Computed values

| compound | system | method | remark | result |
|---|---|---|---|---|
| a free-standing (011) film of 8 cation layers cut from monoclinic (P21/c) ZrO2 | with 3 × (O replaced by NH) on each face per 38 Å² cell | HSE06 on r2SCAN+rVV10 geometries | not checked against measurements; sensitive to the arrangement of H; the k-mesh can miss a band edge | E_ea relative to the bulk conduction-band edge (mean of both sides) 1.03 eV |
| unsupported (010) nanosheet comprising 4 cationic layers of orthorhombic Pca21-HfO₂ | polar axis along c, 2 O per surface replaced by 2 F each, per 26 Å² cell | one-shot HSE06 on r2SCAN+rVV10 orbitals and geometries | not checked against measurements; it may have no barrier to the lower form; only metastable; the k-mesh can miss a band edge | E_vac − E_CBM(bulk) at the surface with the higher vacuum level 4.58 eV; EA (bulk band edge, lower-vacuum-level surface) 2.27 eV |